Simulation summary

At the GGA-PBEsol level, Cu replacing Ga (Cu_Ga) (9-fold site) in monoclinic Sr2Ga2Al (#12) (1 of 12 replaced) shows an average DOS within approximately ±0.4 eV of the Fermi level of 0.526 states/eV per atom.

At the optB88-vdW level, a neutral Ru vacancy in Sc3Ru2Ir (P4/mmm) (24-atom cell) shows an average DOS within approximately ±0.4 eV of the Fermi level of 0.570 states/eV per atom.

According to GGA-PBEsol, Pb replacing As (Pb_As) (4-fold site) in tetragonal Ca2TiRh4As3 (#115) (1 of 9 replaced) has an average DOS within approximately ±0.4 eV of the Fermi level of 0.630 states/eV per atom.

At the r²SCAN+SOC level, tetragonal Cu2AgIn2Sn (#115) shows an average DOS within approximately ±0.4 eV of the Fermi level of 0.332 states/eV per atom.

According to r²SCAN, Lu replacing Y (Lu_Y) in orthorhombic MgY2Rh4P3 (#21) (1 of 6 replaced) has an average DOS within approximately ±0.4 eV of the Fermi level of 0.405 states/eV per atom.

According to DFT-LDA, a neutral native S interstitial (S_i) in trigonal ZrMo3S5Te3 (#156) (simulation box of 36 atoms) has an average DOS within approximately ±0.4 eV of the Fermi level of 0.277 states/eV per atom and a largest atomic spin magnetic moment of 0.000 Bohr magnetons.

According to SOGGA11, a neutral Ir vacancy in W2IrCo (P4/mmm) (32-atom cell) has an average DOS within approximately ±0.4 eV of the Fermi level of 0.761 states/eV per atom.

According to DFT-LDA, Sb replacing Sn (Sb_Sn) (site 3 of 3) in monoclinic Mg6Sn5Bi (#12) (1 of 10 replaced) has an average DOS within approximately ±0.4 eV of the Fermi level of 0.435 states/eV per atom.